DFT results

Task: estimate the HSE06 hybrid DFT result for Cs₂ZnSnTe₄(100) in I4̄2m (13.5 Å thick film).
Answer: theoretical direct band gap 1.987 eV

Q: What does HSE06 hybrid DFT give for C_O (next to 1 Cu) in Sr₂CuO₃ in Immm (1/15 substitution) (remark: doubtful: it includes the strain energy of another functional's geometry)?
A: The substitutional energy is 7.9 eV.

Task: estimate the HSE06 hybrid DFT result for the (11-20) surface of BaSiF6 in R-3m (10.8 Å film).
Answer: nearest-neighbor distance averaged over all atoms 1.828 Å, z_max − z_min of the slab's atomic positions 9.631 Å and shortest interatomic distance 1.663 Å

Q: What does DFT (PBEsol) give for SrCuGaSi₂ in I4̄m2?
A: The ΔH_f is -0.4 eV/atom.